Computed values

Crystal & Symmetry & Functional & Bulk modulus B_0 [GPa] \\
\hline
Nb2Te & P4/nmm, no. 129 & r²SCAN+D4 & 66 \\